Computed values

We ran PBEsol+D3 on the neutral point defect V_Al (site 1 of 2) in Al2 As4 B1 Ga1 (R3m) (32-site supercell, all Δμ = 0 relative to the elemental phases) (remark: doubtful: it includes the strain energy of another functional's geometry) and found that its defect formation enthalpy ΔH_f is 3.27 eV.
When a neutral C interstitial in Ti2CSi (P63/mmc) (32-atom cell, from the pure elements) is calculated with HSE06 (remark: doubtful: it includes the strain energy of another functional's geometry), the defect formation enthalpy ΔH_f is 0.67 eV.
When the neutral point defect V_Zr (site 1 of 2) in N4 Ti1 Zr3 (I4/mmm) (32-site supercell, all Δμ = 0 relative to the elemental phases) is calculated with PBEsol, the defect formation enthalpy ΔH_f is 3.84 eV.
When the neutral point defect V_Sr (3-fold site) in Br1 H1 N2 Sr4 (R-3m) (32-site supercell, all Δμ = 0 relative to the elemental phases) is calculated with HSE06 (remark: doubtful: it includes the strain energy of another functional's geometry), the defect formation enthalpy ΔH_f is 4.26 eV.
We ran OFR2 on the neutral point defect Teᵢ in Cu1 Hg1 In1 Te3 (Cm) (36-site supercell, all Δμ = 0 relative to the elemental phases) (remark: doubtful: it includes the strain energy of another functional's geometry) and found that its defect formation enthalpy ΔH_f is 1.53 eV.
We ran rev-vdW-DF2 on the neutral point defect V_Ba (3-fold site) in Ba9 In4 N1 (P-1) (28-site supercell, all Δμ = 0 relative to the elemental phases) (remark: doubtful: it includes the strain energy of another functional's geometry) and found that its defect formation enthalpy ΔH_f is 1.54 eV.
When the neutral point defect V_Li in Ba1 Li3 Nb4 O12 (Im-3) (40-site supercell, all Δμ = 0 relative to the elemental phases) is calculated with PBEsol, the defect formation enthalpy ΔH_f is 2.19 eV.
We ran PBEsol on the neutral point defect V_Pt in As1 Pt1 (P-3m1) (in the arsenic-rich limit, using a cell of 36 atoms) and found that its defect formation enthalpy ΔH_f is 1.77 eV.
When the neutral point defect W_Mo in Mo1 S1 Se3 W1 (P2₁/m) (24-site supercell, all Δμ = 0 relative to the elemental phases) is calculated with r²SCAN+D3(BJ), the defect formation enthalpy ΔH_f is 0.35 eV.
When the neutral point defect V_Mo (site 4 of 4) in Mo2 S1 Te3 (P3m1) (36-site supercell, all Δμ = 0 relative to the elemental phases) is calculated with TM (remark: doubtful: it includes the strain energy of another functional's geometry), the defect formation enthalpy ΔH_f is 3.66 eV.
When a neutral Se vacancy (site 1 of 3) in Zn2SSe (Cm) (36-atom cell, from the pure elements) is calculated with r²SCAN, the defect formation enthalpy ΔH_f is 3.81 eV.
We ran PBEsol on the neutral point defect Zn_Ir (next to 4 Ir, 6 Ti and 2 Zn) in Ir6 Ti5 Zn1 (C2/m) (24-site supercell, all Δμ = 0 relative to the elemental phases) and found that its defect formation enthalpy ΔH_f is 1.31 eV.